| Compound | Space group | System | Method | Remark | Result |
|---|---|---|---|---|---|
| Hg3Zn4S7 | I-4m2 | neutral Hg-on-Zn antisite (site 2 of 2), 28-atom cell | DFT (PBEsol) | - | computed largest energy gap near the Fermi level 0.531 eV; computed energy of the lowest unoccupied state relative to the highest occupied state 0.531 eV |
| orthorhombic scandium indium nitride ScIn2N3 | Immm | substitutional Cd on the In site, substitution level 1/10 | rev-vdW-DF2 | - | computed largest energy gap near the Fermi level 0.790 eV; computed energy of the lowest unoccupied state relative to the highest occupied state 0.000 eV |
| VSe | Cmcm | Pt substituting for V, 1 in 16 | HSE06 hybrid DFT | doubtful | computed largest energy gap near the Fermi level 0.806 eV; computed energy of the lowest unoccupied state relative to the highest occupied state 0.806 eV; total magnetic moment per cell 5 μ_B; maximum local spin moment 2.598 μ_B |
| Ag2SbBS4 | Pmn21 | neutral S-on-Sb antisite, 32-atom cell | r2SCAN meta-GGA | - | computed largest energy gap near the Fermi level 1.305 eV; computed energy of the lowest unoccupied state relative to the highest occupied state 0.000 eV |
| orthorhombic RbCs2OCl | Cmcm | - | HISS | - | computed largest energy gap near the Fermi level 2.952 eV; computed energy of the lowest unoccupied state relative to the highest occupied state 2.952 eV |
| monoclinic Ga7InP7As | Cm | neutral As self-interstitial, supercell of 32 atoms | r2SCAN+rVV10 | - | computed largest energy gap near the Fermi level 0.767 eV; computed energy of the lowest unoccupied state relative to the highest occupied state 0.129 eV |
| trigonal AlIn2PAs2 | P3m1 | - | PBE0 | - | computed largest energy gap near the Fermi level 1.839 eV; computed energy of the lowest unoccupied state relative to the highest occupied state 1.839 eV |
| monoclinic ZrHfSrBaO6 | P21 | - | LC-ωPBE | - | computed largest energy gap near the Fermi level 10.81 eV; computed energy of the lowest unoccupied state relative to the highest occupied state 10.81 eV |